r2SCAN gives Hf2Ga (space group I4/mcm) a bulk modulus B0 of 125 GPa. r2SCAN+rVV10 predicts that the (11-2) surface of Hf2CuGa3 (space group Cm) has a surface energy γ of 1.93 J/m2.